Computed values

At the LDA (VWN) level, YSc₃C₂ [R-3m, rhombohedral] shows a theoretical energy gap of 0.00 eV. At the r2SCAN level, K₂LiYI₆ [R3, rhombohedral] shows a hole effective mass (harmonic mean over directions) of 0.826 m₀. According to PBEsol, Fr₂MoOCl₅ [I4mm, tetragonal] has a ΘD (elastic) of 118.4 K. According to HSE06, MgCu₅ [P6/mmm, hexagonal] has a B0 of 96 GPa. At the PBEsol level, Cu₂ThSb₂ [P-3m1, trigonal] (remark: without LO-TO splitting) shows a highest-frequency Γ mode without LO–TO splitting of 220 cm⁻¹. According to LDA, PbClBr [P4/nmm, tetragonal] has an atomic volume of 28.7 Å³ per atom. According to PBEsol, K₂PdF₃Cl [Amm2, orthorhombic] has a ΘD (elastic) of 223.5 K. According to r2SCAN, CsKNaAs [P-3m1, trigonal] (remark: doubtful) has a hole effective mass (harmonic mean over directions) of 1.100 m₀. At the PBEsol level, Li4OBr2 [I4/mmm] (+1.5% uniaxial strain along [110]) shows a softest optical mode frequency at q = 0 (negative if unstable) of 84.24 cm⁻¹. According to PBEsol, LuInN₂ [I4₁/amd, tetragonal] (remark: doubtful) has a static dielectric constant ε0 of 40.5. According to HSE06, BaSrZnAs₂ [Cmc2₁, orthorhombic] (remark: without LO-TO splitting) has a highest-frequency Γ mode without LO–TO splitting of 188 cm⁻¹. At the PET-OMAD-S+D3(BJ) (machine-learned potential) level, silyl chloride [Cmc2₁, orthorhombic] (at 4 GPa) (remark: without LO-TO splitting) shows a highest-frequency Γ mode without LO–TO splitting of 2282 cm⁻¹. According to HSE06, defect chalcopyrite manganese gallium sulfide (+3% biaxial strain in the (001) plane) has a softest optical mode frequency at q = 0 (negative if unstable) of 106.8 cm⁻¹. At the rVV10 level, MgV₂I₆ [C2/m, monoclinic] shows an atomic volume of 33.1 Å³ per atom. At the HSE06 level, Au3Si [I4/mcm] (on the lattice of Ir3Si) shows a density of states within about 0.2 eV of the Fermi energy of 0.268 states/eV per atom. At the PET-OMAD-S (machine-learned potential) level, ordered Ba₀.₅Sr₀.₂₅Ca₀.₂₅S [P2/m, monoclinic] (+2.25% uniaxial strain along [100]) shows a strain-induced change in total energy of 2.615 meV per atom and an applied uniaxial stress (σ > 0 for tension) of 1.327 GPa.